First-principles data

We ran PBEsol+DMFT on PbCo2Mn (Fm-3m) (-0.75% uniaxial strain parallel to [001]) and found that its largest long-lived d-shell local moment in the paramagnetic state is 3.582 μ_B and its largest instantaneous d-electron local moment is 3.724 μ_B.
We ran r²SCAN on AlGa4BP6 (P3m1) and found that its unit-cell parameter a is 3.760 Å, its lattice constant c is 18.50 Å, its mass density is 3.684 g/cc and its average nearest-neighbor distance is 2.258 Å.
When C6H4F8N2O6 (P-1) (+0.8% isotropic strain within the (100) plane) is calculated with HSE06+D3, the computed band-gap energy is 6.36 eV.
We ran PBEsol on Cr2CdC (R3m) (on the lattice of Cr2AlC) and found that its elastic stiffness c13 is 208.2 GPa, its elastic stiffness c33 is 474.3 GPa, its elastic stiffness c44 is 139.1 GPa, its Poisson's ratio (Hill) is 0.288, its longitudinal sound speed in the polycrystalline material is 7.360 km/s and its transverse elastic wave velocity in the polycrystal is 4.019 km/s.
When Pb7STe6 (C2/m) is calculated with r²SCAN, the unit-cell parameter a is 15.15 Å, the b lattice parameter is 4.568 Å, the lattice constant c is 13.68 Å, the mass density is 7.928 g/cc, the average nearest-neighbor distance is 3.167 Å and the conventional unit cell angle β is 95.90 °.
We ran HSE06+D3 on C8H20Cu2I2N4S4 (P-1) (+0.75% isotropic strain within the (010) plane) and found that its longest N bond length in the first coordination shell is 1.017 Å.
When Sn2CaKO6 (Cmmm) is calculated with PBEsol, the V/N is 13.2 Å3/atom.
We ran r²SCAN on PbGe3C2 (P3m1) (-2.25% biaxial strain in (11-20), no Poisson relaxation) and found that its average nearest-neighbor distance is 2.032 Å, its d_min(Ge–first shell) is 1.925 Å and its longest Ge bond length in the first coordination shell is 2.178 Å.
When CdPbTeSe (P4/mmm) is calculated with r²SCAN, the mass density is 7.482 g/cc, the average nearest-neighbor distance is 2.999 Å, the unit-cell parameter a is 4.412 Å, the lattice constant c is 5.998 Å and the ⟨d⟩ from the Pb site to its 6 NNs is 3.080 Å.
When Zr2Hf3Se7Te3 (P3m1) is calculated with HSE06+D3(BJ) (remark: doubtful: it includes the strain energy of another functional's geometry), the formation enthalpy is -1.36 eV/atom.
When In3Rh (P42/mnm) is calculated with PBEsol, the V/N is 21.6 Å3/atom.
We ran MACE-MPA-0 (machine-learned potential) on Cd2Au2AsSb (P3m1) and found that its modulus of rigidity (Hill average) is 6.54 GPa, its VRH Young's modulus is 18.97 GPa, its elastic stiffness c11 is 77.39 GPa, its elastic stiffness c12 is 73.12 GPa, its elastic stiffness c13 is 52.04 GPa and its elastic stiffness c33 is 66.48 GPa.